DFT results

- ordered In0.5Al0.5Se0.5S0.5 [Cm]: SevenNet-0 (machine-learned potential) (remark: doubtful: the cell and its end members may not have kept one structure) InAlS2–InAlSe2 mixing energy (C2/m endmembers as reference) -1.995 meV/atom
- ordered In0.5Al0.5Se0.25S0.75 [Cm]: DFT-PBEsol (remark: doubtful: the cell and its end members may not have kept one structure) InAlS2–InAlSe2 mixing energy (C2/m endmembers as reference) 7.771 meV/atom
- ordered In0.5Al0.5Se0.75S0.25 [Cm]: DFT (r2SCAN) (remark: doubtful: the cell and its end members may not have kept one structure) InAlS2–InAlSe2 mixing energy (C2/m endmembers as reference) 5.724 meV/atom